First-principles data

According to hybrid DFT (HSE06), hexagonal AsB<sub>4</sub>P<sub>3</sub> (No. 186) (remark: doubtful: it includes the strain energy of another functional's geometry) has an alloy formation enthalpy from the P63mc parent compounds BP and BAs of 6.999 meV per atom.

According to hybrid DFT (HSE06), monoclinic As<sub>3</sub>B<sub>4</sub>P (No. 8) (remark: doubtful: it includes the strain energy of another functional's geometry) has an alloy formation enthalpy from the P63mc parent compounds BP and BAs of 12.99 meV per atom.

According to PET-MAD-S 1.6 (machine-learned potential), monoclinic AsB<sub>2</sub>P (No. 8) has an alloy formation enthalpy from the P63mc parent compounds BP and BAs of 20.50 meV per atom.